A neutral S vacancy in NaCa3SiS3 (Pban) (S-rich) was studied in r²SCAN, where its defect formation energy equals 5.12 eV.

A V_Tl× center in thallium scandium tungsten oxide (TlScW₂O₈) (C2/c) (Tl-rich limit) was studied in r²SCAN, where its defect formation energy equals 2.79 eV.

A neutral O vacancy in normal spinel Mg2TiO4 (Fd-3m) (O-rich) was studied in r²SCAN, where its defect formation energy equals 6.92 eV.

Within r²SCAN, a V_N× center in zinc scandium nitride (Zn₆Sc₅N₉) (R3̄m) (N-rich limit) is found to have a defect formation energy of 0.42 eV.

A neutral O vacancy in α-quartz-type GaAsO4 (P3121) (O-rich) was studied in r²SCAN, where its defect formation energy equals 2.86 eV.

Within r²SCAN, a V_N× center in titanium tantalum niobium nitride (Ti₂₆Ta₃Nb₃N₃₂) (R32) (N-rich limit) is found to have a defect formation energy of 2.50 eV.

A V_Co× center in Co-Pt-Cu compound CoPt₂Cu (P4/mmm) (Co-rich limit) was studied in r²SCAN, where its defect formation energy equals 1.15 eV.

A V_Mn× center in Li-Mn-Pt compound LiMnPt₂ (I4/mmm) (Mn-rich limit) was studied in r²SCAN, where its defect formation energy equals 2.58 eV.